Simulation summary

Crystal & Space group & System & Theory & Remark & Result \\
\hline
Hf$_2$Te$_3$(11$\bar{2}$0) surface & R$\bar{3}$, no. 148 & 10.3 Å film & GGA-PBEsol & - & density of states within about 0.2 eV of the Fermi energy 0.427 states/eV per atom \\
Al$_8$Mo$_2$Nb & - & (100) thin film, about 14 Å thick (on the ordered crystal's own axes), with Cu for the outermost Al & GGA-PBEsol & - & density of states within about 0.2 eV of the Fermi energy 0.454 states/eV per atom \\
HfRu$_2$Si$_2$ & I4/mmm, no. 139 & - & r²SCAN & - & density of states within about 0.2 eV of the Fermi energy 0.301 states/eV per atom \\
ordered Zr$_{2.5}$Ti$_{0.5}$Zn$_2$(110) surface & P4/mmm, no. 123 & 4.6 Å film & GGA-PBEsol & - & density of states within about 0.2 eV of the Fermi energy 1.041 states/eV per atom \\
Ir5RhAl6 & Cmmm & (010) surface, 19.0 Å film & HISS & - & density of states within about 0.2 eV of the Fermi energy 0.167 states/eV per atom \\
Ge$_2$PtZr$_2$(100) surface & P4/mbm, no. 127 & 13.1 Å film & BEEF-vdW & - & density of states within about 0.2 eV of the Fermi energy 0.568 states/eV per atom \\
bcc Na(111) surface & - & 19.3 Å film & r2SCAN+D3(BJ) & doubtful & density of states within about 0.2 eV of the Fermi energy 0.556 states/eV per atom \\
HfMoPdTi & P4mm, no. 99 & - & GGA-PBEsol & - & density of states within about 0.2 eV of the Fermi energy 0.667 states/eV per atom; average electron speed at the Fermi level 3.628 10⁵ m/s; Voigt–Reuss–Hill shear modulus 60.16 GPa; VRH Young's modulus 161.9 GPa; C11 269.4 GPa; C12 139.7 GPa \\
Cu2In2Sb & C2/m & (100) surface, 12.8 Å film & GGA-PBEsol & - & density of states within about 0.2 eV of the Fermi energy 0.459 states/eV per atom \\
ScTeY & P4/nmm, no. 129 & - & r2SCAN+SOC & - & density of states within about 0.2 eV of the Fermi energy 0.881 states/eV per atom \\
MnTa$_2$ & I4/mmm, no. 139 & - & HSE & - & density of states within about 0.2 eV of the Fermi energy 0.275 states/eV per atom; average electron speed at the Fermi level 7.789 10⁵ m/s \\
Co$_2$Fe$_3$Pt$_4$ & C2/m, no. 12 & - & r²SCAN & - & density of states within about 0.2 eV of the Fermi energy 0.461 states/eV per atom; spin polarization near the Fermi level -40.73 %; largest atomic spin magnetic moment 3.257 μ_B \\
Ti4VFe5 & P4/mmm & - & GGA-PBEsol & - & density of states within about 0.2 eV of the Fermi energy 0.614 states/eV per atom; spin polarization near the Fermi level 36.17 %; Voigt–Reuss–Hill shear modulus 93.27 GPa; VRH Young's modulus 244.5 GPa; C11 383.3 GPa; C12 130.7 GPa \\
AgCu$_9$(100) surface & C2/m, no. 12 & 4.0 Å film & r2SCAN+D4 & doubtful & density of states within about 0.2 eV of the Fermi energy 0.373 states/eV per atom \\
monoclinic Te$_2$V & - & - & r2SCAN+D3(BJ) & - & density of states within about 0.2 eV of the Fermi energy 0.562 states/eV per atom; spin polarization near the Fermi level 55.78 %; largest atomic spin magnetic moment 1.851 μ_B \\
Ti2TaRu3 & Cmmm & (100) surface, 8.7 Å film & vdW-DF3-opt1 & - & density of states within about 0.2 eV of the Fermi energy 0.741 states/eV per atom \\
Sc$_2$SiTe(10$\bar{1}$0) surface & R$\bar{3}$m, no. 166 & 6.8 Å film & GGA-PBEsol & - & density of states within about 0.2 eV of the Fermi energy 0.878 states/eV per atom \\
La$_2$SbTe$_3$(100) surface & P4/nmm, no. 129 & 4.4 Å film & GGA-PBEsol & - & density of states within about 0.2 eV of the Fermi energy 0.528 states/eV per atom \\
Al$_3$Nb$_2$Ru & - & (10$\bar{1}$0) thin film, about 13 Å thick (on the ordered crystal's own axes) & GGA-PBEsol & - & density of states within about 0.2 eV of the Fermi energy 0.663 states/eV per atom \\
ZrTi2C3 & I4/mmm & (110) surface, 8.9 Å film & HSE & - & density of states within about 0.2 eV of the Fermi energy 0.119 states/eV per atom \\
BiC$_2$GeHf$_4$ & P$\bar{6}$m2, no. 187 & - & r2SCAN+SOC & - & density of states within about 0.2 eV of the Fermi energy 0.418 states/eV per atom \\
InPt$_5$ & - & (010) thin film, about 8 Å thick ({110} on the underlying cubic axes), with Au for the outermost Pt & optB86b-vdW & - & density of states within about 0.2 eV of the Fermi energy 0.662 states/eV per atom \\
B$_2$Co$_2$Nb & Cmc2$_1$, no. 36 & - & vdW-DF3-opt1 & - & density of states within about 0.2 eV of the Fermi energy 0.731 states/eV per atom \\
CuMo(101) surface & P4/mmm, no. 123 & 8.7 Å film & HSE & - & density of states within about 0.2 eV of the Fermi energy 0.532 states/eV per atom \\
InNb$_2$Ru$_3$(110) surface & P4/mmm, no. 123 & 9.0 Å film & HISS & - & density of states within about 0.2 eV of the Fermi energy 0.352 states/eV per atom \\
BNi$_2$(110) surface & Fm$\bar{3}$m, no. 225 & 8.5 Å film & vdW-DF2 & - & density of states within about 0.2 eV of the Fermi energy 0.396 states/eV per atom \\
Pt$_2$Rh & - & (001) thin film, about 12 Å thick, with Ir for the outermost Pt & HSE & - & density of states within about 0.2 eV of the Fermi energy 1.186 states/eV per atom \\
HfZrCoAs & - & (100) film, about 10 Å thick (on the ordered crystal's own axes), with Bi for the outermost As & GGA-PBEsol & - & density of states within about 0.2 eV of the Fermi energy 0.773 states/eV per atom \\
Ti2Cr & I4/mmm & (101) surface, 8.7 Å film & HSE & - & density of states within about 0.2 eV of the Fermi energy 0.853 states/eV per atom \\
ordered ScAs$_{0.5}$Sb$_{0.5}$ & P4/mmm, no. 123 & - & rMS-RPBEl & - & density of states within about 0.2 eV of the Fermi energy 0.125 states/eV per atom \\
MnNiCu2 & I4/mmm & - & r²SCAN & - & density of states within about 0.2 eV of the Fermi energy 0.370 states/eV per atom; average electron speed at the Fermi level 6.049 10⁵ m/s; spin polarization near the Fermi level -18.80 %; largest atomic spin magnetic moment 3.764 μ_B \\
MgRh$_2$Ta(100) surface & I4/mmm, no. 139 & 8.4 Å film & vdW-DF3-opt2 & - & density of states within about 0.2 eV of the Fermi energy 0.833 states/eV per atom \\